Calculated properties

Within r²SCAN, an O atom (bonded to 3 In and 1 Zn; 2.57 Å from the defect) at interstitial H (charge -1; as H on metal; nearest metals In at 1.9 Å, In at 1.9 Å, In at 2.1 Å, In at 3.0 Å and In at 3.2 Å) in amorphous In-Zn oxide (In:Zn = 5:1) (remark: such values missed their lab check; a learned potential made the glass; usually not the lowest form at this charge) is found to have a ¹⁷O quadrupole coupling C_Q (eQV_zz/h) of -1.74 MHz and a η_Q of 0.89. Within HSE06, an Ir(Si) center in quartz (SiO2) in P3221 (net spin 0 μB at charge +1 and 1 μB at charge 0, in a metastable form at charge 0) (remark: such values missed their lab check) is found to have a PL band width W(0 K) for electron capture by the +1 state of 0.58 eV and an emission FWHM at 0 K for hole capture in charge state 0 of 0.56 eV. the reaction Ru(cod)(CO)3(g) + 19 O3(g) → Ru(s) + 11 CO2(g) + 6 H2(g) + 19 O2(g) (cod: 1,5-cyclooctadiene) was studied in rev-vdW-DF2 (remark: this method missed its lab check, putting depositions too far uphill), where its ΔE_elec of reaction equals -63.08 eV, its thermodynamic driving force as ΔG of reaction at 200 °C, each gas at 1 bar equals -74.20 eV, its thermodynamic driving force as ΔG of reaction at 300 °C, each gas at 1 bar equals -76.36 eV and its thermodynamic driving force as ΔG of reaction at 400 °C, each gas at 1 bar equals -78.49 eV. a single Mo adatom on the Ta(110) surface alloy with 25 at.% Zr in the outermost layer was studied in PBEsol (remark: the same calculation in r2SCAN+rVV10 missed its lab check on metal adatoms; the added element's arrangement is assumed), where its adatom adsorption energy, E_ads = E(slab+atom) − E(slab) − E(atom) equals -5.936 eV.